Calculated properties

## clean Ir(111), intact adsorbed HNEt2, 0.98 nm⁻² coverage
r2SCAN on r2SCAN+rVV10 geometries results
Φ_(surface+adsorbate): 4.14 eV

## clean Pt(111), adsorbed product of the step SiH2Cl2 → SiH2Cl* + Cl*, 0.94 nm⁻² coverage
r2SCAN on r2SCAN+rVV10 geometries results
remark: the program warned about the relaxation's electronic state; the product may have lower forms
Φ_(surface+adsorbate): 5.38 eV